Calculated properties

formula; space group; method; remark; maximum zone-center phonon frequency (no LO-TO splitting) [cm⁻¹]
SrGeF6; R-3m; LDA+U; without LO-TO splitting; 624
VP; I41md; r2SCAN; without LO-TO splitting; 408